Calculated properties

## gaseous AlH(vinyl), name: hydrido(vinyl)aluminium
ωB97X-D3(BJ) results
zero-point energy: 1.295 eV
lowest harmonic wavenumber: 190 cm-1
highest harmonic wavenumber: 3195 cm-1

## gaseous HfF4(CO)⁻, doublet, anion of: carbonyltetrafluorohafnium
ωB97X-D3(BJ) results
zero-point energy: 0.379 eV
lowest harmonic wavenumber: 40 cm-1
highest harmonic wavenumber: 1964 cm-1

## gaseous InF⁻, doublet, anion of: indium monofluoride
ωB97X-D3(BJ) results
zero-point energy: 0.026 eV
harmonic wavenumber: 420 cm-1

## gaseous CoCl2(C2H4)⁻, triplet, anion of: dichloro(ethylene)cobalt
ωB97X-D3(BJ) results
zero-point energy: 1.505 eV

## gaseous V(iPr)Cl3⁺, triplet, rearranged, cation of: trichloro(isopropyl)vanadium
ωB97X-D3(BJ) results
zero-point energy: 2.696 eV

## gaseous TiCl2I⁺, singlet, cation of: dichloroiodotitanium
ωB97X-D3(BJ) results
zero-point energy: 0.110 eV

## gaseous ZnMe(NC4H8)⁻, doublet, anion of: methyl(pyrrolidino)zinc
ωB97X-D3(BJ) results
remark: the ion is at best metastable
zero-point energy: 4.134 eV

## gaseous Rh(dmae), name: (2-dimethylaminoethoxo)rhodium
ωB97X-D3(BJ) results
remark: a ground state's spin is unsure
zero-point energy: 3.963 eV

## gaseous HfCl3(SMe), name: trichloro(methanethiolato)hafnium
ωB97X-D3(BJ) results
zero-point energy: 1.170 eV

## gaseous SnPhCl3⁺, doublet, cation of: trichloro(phenyl)tin
ωB97X-D3(BJ) results
zero-point energy: 2.506 eV

## gaseous Mo(cod)⁻, doublet, anion of: (1,5-cyclooctadiene)molybdenum
ωB97X-D3(BJ) results
remark: a ground state's spin is unsure
zero-point energy: 4.873 eV

## gaseous Rh(PF3)⁻, singlet, anion of: (trifluorophosphine)rhodium
ωB97X-D3(BJ) results
zero-point energy: 0.257 eV
lowest harmonic wavenumber: 186 cm-1
highest harmonic wavenumber: 807 cm-1

## gaseous HfF4(NCMe)⁻, doublet, anion of: (acetonitrile)tetrafluorohafnium
ωB97X-D3(BJ) results
zero-point energy: 1.435 eV

## gaseous OsI4⁻, quartet, anion of: osmium tetraiodide
ωB97X-D3(BJ) results
zero-point energy: 0.064 eV
lowest harmonic wavenumber: 12 cm-1
highest harmonic wavenumber: 212 cm-1

## gaseous MoO2Cl(NMe2)⁺, doublet, cation of: chloro(dimethylamido)dioxomolybdenum
ωB97X-D3(BJ) results
zero-point energy: 2.419 eV

## gaseous AlBr3(thf), name: tribromo(tetrahydrofuran)aluminium
ωB97X-D3(BJ) results
zero-point energy: 3.388 eV